Simulation summary

rev-vdW-DF2 run on GeH3Cl [Cmc2_1] finished: hole eff. mass (directional harmonic avg.) = 1.618 m₀
GGA-PBEsol run on CaGa2SiO6 [Cc] (remark: doubtful) finished: hole eff. mass (directional harmonic avg.) = 5.980 m₀
LAK run on Ga2AlPAs2 [P3m1], at 3 GPa finished: hole eff. mass (directional harmonic avg.) = 0.244 m₀
vdW-DF run on C8H26Al2N4 [P-1] finished: hole eff. mass (directional harmonic avg.) = 3.422 m₀
mBJ run on ZnHfO3 [R-3], at 6 GPa (remark: doubtful) finished: hole eff. mass (directional harmonic avg.) = 1.950 m₀
PBEsol+D3(BJ) run on Cs3NbSe2Te2 [Fmm2] finished: hole eff. mass (directional harmonic avg.) = 1.135 m₀
GGA-PBEsol run on AgC2N3 [Pnma], at 2 GPa finished: hole eff. mass (directional harmonic avg.) = 1.172 m₀
rVV10 run on C6F4I2 [P21/c], +2% biaxial strain in the (001) plane, other dimensions held finished: hole eff. mass (directional harmonic avg.) = 1.649 m₀
DFT-LDA run on Li9BiSb2 [Immm] finished: hole eff. mass (directional harmonic avg.) = 0.256 m₀
r2SCAN+rVV10 run on ZnAt2 [P63mc] finished: hole eff. mass (directional harmonic avg.) = 0.480 m₀
r²SCAN run on barium platinum oxide BaPtO3 [P6_322] finished: hole eff. mass (directional harmonic avg.) = 2.030 m₀
r²SCAN run on cesium tin bromide CsSn2Br5 [I4/mcm], +3% [110] uniaxial strain, lateral dimensions fixed (remark: doubtful) finished: hole eff. mass (directional harmonic avg.) = 2.050 m₀
MGGAC run on InBNP [C2/m] finished: hole eff. mass (directional harmonic avg.) = 0.465 m₀
GLLB-SC run on ordered Ga0.5Al0.5N [Cm], biaxial ε_∥ = +0.75%, (100) plane finished: hole eff. mass (directional harmonic avg.) = 0.604 m₀
TM run on Al5InP2As4 [P3m1], +1% uniaxial strain along [1-100] finished: hole eff. mass (directional harmonic avg.) = 0.314 m₀, uniaxial stress σ (positive in tension) = 1.034 GPa
r2SCAN+D3(BJ)-ATM run on C8H5ClN4 [P-1], P = 3 GPa finished: hole eff. mass (directional harmonic avg.) = 1.363 m₀
r²SCAN run on Ag3CuIn4Te8 [P-4] finished: hole eff. mass (directional harmonic avg.) = 0.162 m₀
r2SCAN-L run on lithium niobium oxide Li3NbO4 [I-42m], in the Li3VO4 lattice (remark: doubtful) finished: hole eff. mass (directional harmonic avg.) = 2.559 m₀
r²SCAN run on Na2FeC5N6H4O3 [Pnnm], -3% biaxial strain in the (001) plane (remark: doubtful) finished: hole eff. mass (directional harmonic avg.) = 5.787 m₀
BLYP run on CsKInBi [R3m], at 0.5 GPa finished: hole eff. mass (directional harmonic avg.) = 0.654 m₀
GGA-PBEsol run on ordered ZnSe0.125Te0.875 [Pmm2] finished: hole eff. mass (directional harmonic avg.) = 0.206 m₀, shear modulus (VRH average) = 24.58 GPa, Hill-averaged Young's modulus = 63.66 GPa, Poisson's ratio (Hill) = 0.295, longitudinal sound speed in the polycrystalline material = 3.848 km/s
r²SCAN run on CsKCa2As2 [P4mm] finished: hole eff. mass (directional harmonic avg.) = 0.866 m₀, median ħω of optical transitions = 4.176 eV
GLLB-SC run on Al4SiC4 [P6_3mc], P = 1.5 GPa finished: hole eff. mass (directional harmonic avg.) = 1.093 m₀
r2SCAN+D3(BJ) run on fcc Ar (remark: doubtful) finished: hole eff. mass (directional harmonic avg.) = 2.756 m₀